Simulation summary

With DFT (r2SCAN), we obtain for monoclinic Rb2KYF6 in P2_1/c a hole eff. mass (b direction) of 28 m_0. With DFT (r2SCAN), we obtain for YAgMgF6 in P42nm a hole effective mass mh* in the (001) plane of 3.3 m_0. With r²SCAN+U, we obtain for trigonal MnBPO4(OH)2 in P3_121 a hole effective mass mh* in the (001) plane of 44 m_0 and a hole effective mass along [001] of 32 m_0. With r²SCAN+rVV10, we obtain for monoclinic Cs2NaLi3Sb2 in Pm a hole eff. mass (b direction) of 0.24 m_0, a hole effective mass along [001] of 1.1 m_0 and a hole effective mass along a* of 18 m_0. With r²SCAN+U, we obtain for monoclinic SrLaCoRuO6 in Pc a hole effective mass mh* at 2° from [100] of 3.4 m_0, a hole eff. mass (b direction) of 3.6 m_0 and a hole effective mass mh* at 2° from the (001) normal of 43 m_0. With r²SCAN+rVV10, we obtain for monoclinic C12H18O2S in C2 a hole eff. mass (b direction) of 25 m_0 and an effective hole mass 7° away from the [10−1] direction of 28 m_0. With DFT (r2SCAN), we obtain for tetragonal LiAgZnF6 in P4_2nm a hole effective mass mh* in the (001) plane of 9.2 m_0 and a hole effective mass along [001] of 17 m_0. Calculations on KBaPaO4 in I4mm with DFT (r2SCAN) yield a hole effective mass mh* in the (001) plane of 7.2 m_0 and a hole effective mass along [001] of 4.7 m_0. Calculations on monoclinic C12H16N2O6S2 in P2_1/c with r²SCAN+rVV10 yield a hole effective mass along [001] of 5.3 m_0 and a hole eff. mass (b direction) of 5.5 m_0. Calculations on monoclinic Cs2Co(CO3)2 in C2/m with r²SCAN+U+rVV10 yield a hole eff. mass (b direction) of 2.3 m_0 and a hole effective mass mh* at 2° from [100] of 9.2 m_0. Calculations on monoclinic Tl6IBr5 in C2/m with r²SCAN+rVV10 yield a [10−1] hole mass of 0.39 m_0, a hole eff. mass (b direction) of 0.45 m_0 and a [101] hole mass of 0.46 m_0. With r²SCAN+U, we obtain for MgMnV(PO4)2F2 in P1 a hole eff. mass (b direction) of 1.7 m_0 and an effective hole mass 8° away from the [10−1] direction of 13 m_0. With r²SCAN+U, we obtain for MgMn2O4 in I41/amd a hole effective mass mh* in the (001) plane of 4.5 m_0 and a hole effective mass along [001] of 1.3 m_0. Calculations on monoclinic RbLiErCl5 in C2/c with r²SCAN+rVV10 yield a hole eff. mass (b direction) of 4.9 m_0, an effective mass of holes at 2° to the bc-plane normal of 5.7 m_0 and a mh at 2° to [001] of 19 m_0. Calculations on Sr2CaWN4 in Pmn21 with DFT (r2SCAN) yield a hole eff. mass (b direction) of 1.1 m_0, a hole effective mass along [001] of 2.2 m_0 and an effective mass of holes in the a direction of 3.3 m_0. With r²SCAN+U, we obtain for tetragonal UGeO4 in I4_1/amd a hole effective mass mh* in the (001) plane of 14 m_0 and a hole effective mass along [001] of 16 m_0.